Simulation summary

We ran r2SCAN+rVV10 on one H2 molecule in glassy CaMgSi$_2$O$_6$ (static geometry at the minimum-energy site of one simulation cell, centre 2.56 Å from the closest atom of the guest-free glass, closest contact H···O = 2.37 Å) (remark: a learned potential made the glass) and found that its net Bader charge on the molecule is -0.01 e, its bond distance within the molecule is 0.748 Å, its maximum displacement d$_{max}$ of any glass atom is 0.05 Å and its strain energy of the glass network is 0.01 eV.
When one CO2 molecule in glassy GeS$_2$ (static geometry at the minimum-energy site of one simulation cell, centre 3.14 Å from the closest atom of the guest-free glass, closest contact O···S = 3.13 Å) is calculated with r2SCAN+rVV10 (remark: a learned potential made the glass), the net Bader charge on the molecule is -0.03 e, the maximum intramolecular bond length d$_{max}$ is 1.171 Å, the maximum displacement d$_{max}$ of any glass atom is 0.05 Å and the strain energy of the glass network is 0.01 eV.
We ran r2SCAN+rVV10 on one NO molecule in glassy As$_2$Se$_3$ (static geometry at the minimum-energy site of one simulation cell, centre 2.76 Å from the closest atom of the guest-free glass, closest contact N···Se = 2.90 Å) (remark: a learned potential made the glass; the search can miss sites where the gas takes an electron or reacts) and found that its net Bader charge on the molecule is -0.15 e, its molecular spin population as a fraction of that of the isolated molecule is 0.91, its bond distance within the molecule is 1.174 Å, its maximum displacement d$_{max}$ of any glass atom is 0.39 Å and its strain energy of the glass network is 0.08 eV.
When one triplet O2 molecule in glassy Y$_2$Si$_2$O$_7$ (at one cell's bottleneck, in a ring of 2 Y, 4 Si and 6 O atoms, centred 1.34 Å from the nearest atom of the undisturbed glass, closest contact O to O 2.39 Å, at the transition state) is calculated with r2SCAN+rVV10 (remark: a learned potential made the glass; bonds of the glass change; the search can miss sites where the gas takes an electron or reacts; a lower path may be missing), the net Bader charge on the molecule is -0.13 e, the molecular spin population as a fraction of that of the isolated molecule is 0.93, the bond distance within the molecule is 1.232 Å, the maximum displacement d$_{max}$ of any glass atom is 1.42 Å, the strain energy of the glass network is 1.69 eV and the host distortion energy retained after the gas is removed is 0.54 eV.
When one triplet O2 molecule in glassy HfO$_2$ (static geometry at the minimum-energy site of one simulation cell, centre 1.62 Å from the closest atom of the guest-free glass, closest contact O···Hf = 2.27 Å) is calculated with r2SCAN+rVV10 (remark: a learned potential made the glass; bonds of the glass change; the search can miss sites where the gas takes an electron or reacts), the net Bader charge on the molecule is -0.22 e, the molecular spin population as a fraction of that of the isolated molecule is 0.88, the bond distance within the molecule is 1.231 Å, the maximum displacement d$_{max}$ of any glass atom is 1.31 Å, the strain energy of the glass network is 0.88 eV and the host distortion energy retained after the gas is removed is 0.36 eV.
We ran r2SCAN+rVV10 on one N2 molecule in amorphous Sc2O3 (at one cell's lowest site, centred 1.81 Å from the nearest atom of the undisturbed glass, closest contact N to Sc 2.25 Å, at rest) (remark: a learned potential made the glass; bonds of the glass change; for the intact gas, which may also react with the glass) and found that its net Bader charge on the molecule is -0.21 e, its bond distance within the molecule is 1.115 Å, its maximum displacement d$_{max}$ of any glass atom is 0.74 Å and its strain energy of the glass network is 0.74 eV.
We ran r2SCAN+rVV10 on one N2 molecule in glassy TiSi$_2$O$_6$ (static geometry at the minimum-energy site of one simulation cell, centre 3.01 Å from the closest atom of the guest-free glass, closest contact N···O = 2.95 Å) (remark: a learned potential made the glass) and found that its net Bader charge on the molecule is -0.01 e, its bond distance within the molecule is 1.113 Å, its maximum displacement d$_{max}$ of any glass atom is 0.07 Å and its strain energy of the glass network is 0.01 eV.